First-principles data

4H-SiC in P63mc, interstitial Fe, 4H polytype, charge -2, no free-carrier scattering, 1e20 defects/cm³ by HSE06 (partly with r²SCAN force constants) + T-matrix and Boltzmann transport (remark: the same calculation in r2SCAN missed its lab check on dopants that give free carriers; the defect's scattering is probably a little low; from a small supercell, whose images affect the defect strongly) -> mean phonon-defect scattering rate from the force-constant change alone (2 THz) 0.094 ns⁻¹, mean phonon-defect scattering rate from the force-constant change alone (3 THz) 0.47 ns⁻¹, mean phonon-defect scattering rate from the force-constant change alone (4 THz) 1.4 ns⁻¹, mean phonon-defect scattering rate from the force-constant change alone (6 THz) 6.8 ns⁻¹, mean phonon-defect scattering rate from the force-constant change alone (8 THz) 50 ns⁻¹, mean phonon-defect scattering rate from the force-constant change alone (12 THz) 72 ns⁻¹
alpha-Al2O3 in R-3c, Gd on Al's site, neutral, 1e20 defects/cm³ by r²SCAN + T-matrix and Boltzmann transport (remark: this method missed its lab check) -> mean phonon-defect scattering rate from the force-constant change alone (2 THz) 0.77 ns⁻¹, mean phonon-defect scattering rate from the force-constant change alone (3 THz) 4.6 ns⁻¹, mean phonon-defect scattering rate from the force-constant change alone (4 THz) 20 ns⁻¹, mean phonon-defect scattering rate from the force-constant change alone (6 THz) 180 ns⁻¹, mean phonon-defect scattering rate from the force-constant change alone (8 THz) 170 ns⁻¹, mean phonon-defect scattering rate from the force-constant change alone (12 THz) 170 ns⁻¹
alpha-Ga2O3 in R-3c, P on Ga's site, charge +2, no free-carrier scattering, 1e20 defects/cm³ by HSE06 (partly with r²SCAN force constants) + T-matrix and Boltzmann transport (remark: the same calculation in r2SCAN missed its lab check on dopants that give free carriers; the defect's scattering is probably a little low) -> mean phonon-defect scattering rate from the force-constant change alone (1.5 THz) 0.88 ns⁻¹, mean phonon-defect scattering rate from the force-constant change alone (2 THz) 4.0 ns⁻¹, mean phonon-defect scattering rate from the force-constant change alone (3 THz) 69 ns⁻¹, mean phonon-defect scattering rate from the force-constant change alone (4 THz) 82 ns⁻¹, mean phonon-defect scattering rate from the force-constant change alone (6 THz) 74 ns⁻¹, mean phonon-defect scattering rate from the force-constant change alone (8 THz) 100 ns⁻¹
zinc-blende GaAs in F$\bar{4}$3m, P-on-As substitution (P$_{\mathrm{As}}$), neutral, defect concentration 1 × 10²⁰ cm⁻³ by PBEsol (partly with r²SCAN force constants) + T-matrix and Boltzmann transport (remark: the same calculation in r2SCAN missed its lab check) -> mean phonon-defect scattering rate from the force-constant change alone (0.5 THz) 0.00060 ns⁻¹, mean phonon-defect scattering rate from the force-constant change alone (1 THz) 0.013 ns⁻¹, mean phonon-defect scattering rate from the force-constant change alone (1.5 THz) 0.15 ns⁻¹, mean phonon-defect scattering rate from the force-constant change alone (2 THz) 2.0 ns⁻¹, mean phonon-defect scattering rate from the force-constant change alone (3 THz) 7.4 ns⁻¹, mean phonon-defect scattering rate from the force-constant change alone (4 THz) 0.071 ns⁻¹
zinc-blende InAs in F-43m, Ca on In's site, charge -1, no free-carrier scattering, 1e20 defects/cm³ by r²SCAN + T-matrix and Boltzmann transport (remark: this method missed its lab check on dopants that give free carriers; the defect's scattering is probably a little low; the host's gap nearly or wholly closes in this functional) -> mean phonon-defect scattering rate from the force-constant change alone (0.5 THz) 0.41 ns⁻¹, mean phonon-defect scattering rate from the force-constant change alone (1 THz) 49 ns⁻¹, mean phonon-defect scattering rate from the force-constant change alone (1.5 THz) 66 ns⁻¹, mean phonon-defect scattering rate from the force-constant change alone (2 THz) 39 ns⁻¹
zinc-blende GeSi in F-43m, interstitial Li, ordered model, charge +1, no free-carrier scattering, 1e20 defects/cm³ by r²SCAN + T-matrix and Boltzmann transport (remark: this method missed its lab check on dopants that give free carriers; the real, disordered material conducts heat much less well) -> mean phonon-defect scattering rate from the force-constant change alone (0.5 THz) 0.00069 ns⁻¹, mean phonon-defect scattering rate from the force-constant change alone (1 THz) 0.013 ns⁻¹, mean phonon-defect scattering rate from the force-constant change alone (1.5 THz) 0.081 ns⁻¹, mean phonon-defect scattering rate from the force-constant change alone (2 THz) 0.40 ns⁻¹, mean phonon-defect scattering rate from the force-constant change alone (3 THz) 11 ns⁻¹, mean phonon-defect scattering rate from the force-constant change alone (4 THz) 27 ns⁻¹
cubic InP in F$\bar{4}$3m, Fe-on-In substitution (Fe$_{\mathrm{In}}$), neutral charge state, spin moment 5 μ$_B$, defect density 1×10²⁰ cm⁻³ by HSE06 (partly with r²SCAN force constants) + T-matrix and Boltzmann transport (remark: the same calculation in r2SCAN missed its lab check; leaves out scattering by the defect's spin or reorientation) -> mean phonon-defect scattering rate from the force-constant change alone (0.5 THz) 0.011 ns⁻¹, mean phonon-defect scattering rate from the force-constant change alone (1 THz) 0.24 ns⁻¹, mean phonon-defect scattering rate from the force-constant change alone (1.5 THz) 1.6 ns⁻¹, mean phonon-defect scattering rate from the force-constant change alone (2 THz) 11 ns⁻¹, mean phonon-defect scattering rate from the force-constant change alone (3 THz) 4.9 ns⁻¹
cubic BN, Cu at an interstitial site (Cu$_{\mathrm{i}}$), defect charge -1, concentration 1e20 cm⁻³, carrier-phonon scattering not included by HSE06 (partly with r²SCAN force constants) + T-matrix and Boltzmann transport (remark: the same calculation in r2SCAN missed its lab check on dopants that give free carriers; the defect's scattering is probably a little low; from a small supercell, whose images affect the defect strongly) -> mean phonon-defect scattering rate from the force-constant change alone (3 THz) 0.49 ns⁻¹, mean phonon-defect scattering rate from the force-constant change alone (4 THz) 1.7 ns⁻¹, mean phonon-defect scattering rate from the force-constant change alone (6 THz) 13 ns⁻¹, mean phonon-defect scattering rate from the force-constant change alone (8 THz) 120 ns⁻¹, mean phonon-defect scattering rate from the force-constant change alone (12 THz) 200 ns⁻¹, mean phonon-defect scattering rate from the force-constant change alone (16 THz) 190 ns⁻¹
wurtzite AlN in P6$_3$mc, Mo at an interstitial site (Mo$_{\mathrm{i}}$), neutral, defect concentration 1 × 10²⁰ cm⁻³ by r²SCAN + T-matrix and Boltzmann transport (remark: this method missed its lab check) -> mean phonon-defect scattering rate from the force-constant change alone (2 THz) 0.21 ns⁻¹, mean phonon-defect scattering rate from the force-constant change alone (3 THz) 1.1 ns⁻¹, mean phonon-defect scattering rate from the force-constant change alone (4 THz) 3.9 ns⁻¹, mean phonon-defect scattering rate from the force-constant change alone (6 THz) 56 ns⁻¹, mean phonon-defect scattering rate from the force-constant change alone (8 THz) 150 ns⁻¹, mean phonon-defect scattering rate from the force-constant change alone (12 THz) 230 ns⁻¹
rhombohedral GaInZnO$_4$ in R3m, Cr-on-In substitution (Cr$_{\mathrm{In}}$), 1×10²⁰ neutral defects per cm³, each with 3 unpaired electrons, host modeled as ordered by r²SCAN + T-matrix and Boltzmann transport (remark: this method missed its lab check; leaves out scattering by the defect's spin or reorientation; the real, disordered material conducts heat much less well) -> mean phonon-defect scattering rate from the force-constant change alone (0.5 THz) 0.0020 ns⁻¹, mean phonon-defect scattering rate from the force-constant change alone (1 THz) 0.032 ns⁻¹, mean phonon-defect scattering rate from the force-constant change alone (1.5 THz) 0.17 ns⁻¹, mean phonon-defect scattering rate from the force-constant change alone (2 THz) 0.57 ns⁻¹, mean phonon-defect scattering rate from the force-constant change alone (3 THz) 19 ns⁻¹, mean phonon-defect scattering rate from the force-constant change alone (4 THz) 20 ns⁻¹
cubic C in Fd$\bar{3}$m, Ti at a substitutional site (Ti$_{\mathrm{C}}$), neutral, defect concentration 1 × 10²⁰ cm⁻³ by r²SCAN + T-matrix and Boltzmann transport (remark: this method missed its lab check) -> mean phonon-defect scattering rate from the force-constant change alone (4 THz) 0.33 ns⁻¹, mean phonon-defect scattering rate from the force-constant change alone (6 THz) 1.8 ns⁻¹, mean phonon-defect scattering rate from the force-constant change alone (8 THz) 6.2 ns⁻¹, mean phonon-defect scattering rate from the force-constant change alone (12 THz) 84 ns⁻¹, mean phonon-defect scattering rate from the force-constant change alone (16 THz) 190 ns⁻¹, mean phonon-defect scattering rate from the force-constant change alone (24 THz) 120 ns⁻¹
diamond cubic Si in Fd-3m, Ru on Si's site, neutral, 1e20 defects/cm³ by HSE06 (partly with r²SCAN force constants) + T-matrix and Boltzmann transport (remark: the same calculation in r2SCAN missed its lab check; from a small supercell, whose images affect the defect strongly) -> mean phonon-defect scattering rate from the force-constant change alone (1 THz) 0.020 ns⁻¹, mean phonon-defect scattering rate from the force-constant change alone (1.5 THz) 0.10 ns⁻¹, mean phonon-defect scattering rate from the force-constant change alone (2 THz) 0.37 ns⁻¹, mean phonon-defect scattering rate from the force-constant change alone (3 THz) 4.4 ns⁻¹, mean phonon-defect scattering rate from the force-constant change alone (4 THz) 88 ns⁻¹, mean phonon-defect scattering rate from the force-constant change alone (6 THz) 68 ns⁻¹
wurtzite ZnO in P6$_3$mc, Fe-on-Zn substitution (Fe$_{\mathrm{Zn}}$), defect density 1e20 cm-3, +1 charge state, 5 unpaired spins, electron-phonon scattering not included by r²SCAN + T-matrix and Boltzmann transport (remark: this method missed its lab check on dopants that give free carriers; the defect's scattering is probably a little low; leaves out scattering by the defect's spin or reorientation) -> mean phonon-defect scattering rate from the force-constant change alone (1.5 THz) 0.26 ns⁻¹, mean phonon-defect scattering rate from the force-constant change alone (2 THz) 0.84 ns⁻¹, mean phonon-defect scattering rate from the force-constant change alone (3 THz) 8.3 ns⁻¹, mean phonon-defect scattering rate from the force-constant change alone (4 THz) 13 ns⁻¹
cubic MgO in Fm$\bar{3}$m, Br-on-O substitution (Br$_{\mathrm{O}}$), defect charge +1, concentration 1e20 cm⁻³, carrier-phonon scattering not included by PBEsol (partly with r²SCAN force constants) + T-matrix and Boltzmann transport (remark: the same calculation in r2SCAN missed its lab check on dopants that give free carriers; the defect's scattering is probably a little low) -> mean phonon-defect scattering rate from the force-constant change alone (2 THz) 0.20 ns⁻¹, mean phonon-defect scattering rate from the force-constant change alone (3 THz) 1.4 ns⁻¹, mean phonon-defect scattering rate from the force-constant change alone (4 THz) 5.9 ns⁻¹, mean phonon-defect scattering rate from the force-constant change alone (6 THz) 96 ns⁻¹, mean phonon-defect scattering rate from the force-constant change alone (8 THz) 190 ns⁻¹, mean phonon-defect scattering rate from the force-constant change alone (12 THz) 240 ns⁻¹
c-BAs, F-on-As substitution (F$_{\mathrm{As}}$), charge state -1, 1 unpaired electron, off-center F, free-carrier scattering neglected, defect concentration 1×10²⁰ cm⁻³ by PBEsol (partly with r²SCAN force constants) + T-matrix and Boltzmann transport (remark: the same calculation in r2SCAN missed its lab check on dopants that give free carriers; leaves out scattering by the defect's spin or reorientation) -> mean phonon-defect scattering rate from the force-constant change alone (1.5 THz) 3.5 ns⁻¹, mean phonon-defect scattering rate from the force-constant change alone (2 THz) 260 ns⁻¹, mean phonon-defect scattering rate from the force-constant change alone (3 THz) 64 ns⁻¹, mean phonon-defect scattering rate from the force-constant change alone (4 THz) 100 ns⁻¹, mean phonon-defect scattering rate from the force-constant change alone (6 THz) 84 ns⁻¹, mean phonon-defect scattering rate from the force-constant change alone (8 THz) 70 ns⁻¹